| crystal | system | functional | remark | result |
|---|---|---|---|---|
| near-interface Zn vacancy in an a-HfO2/a-InGaZn4O7 stack | within non-crystalline InGaZn4O7, 2.2 Å from interface no. 1 | r²SCAN | one site in one model; a metastable level in HSE06; the glass itself may hold the carrier; the defect moves or rebonds away from this site; includes a wider rearrangement of the stack; a lower state of another sort isn't counted; the same calculation in HSE06 missed its lab check | +1/0 CTL referenced to the VBM of amorphous InGaZn4O7 0.54 eV |
| V_O plus 2 N replacing 2 neighboring O, near the a-Al2O3/a-InGaZn4O7 heterointerface | within non-crystalline Al2O3, 0.1 Å from interface no. 1 | r²SCAN | one site in one model; the glass itself may hold the carrier; involves a charge at which two N have bonded as N2 or its anion; the defect moves or rebonds away from this site; includes a wider rearrangement of the stack; the same calculation in HSE06 missed its lab check | +6/+5 CTL referenced to the VBM of amorphous InGaZn4O7 0.31 eV; +5/+3 CTL referenced to the VBM of amorphous InGaZn4O7 0.51 eV |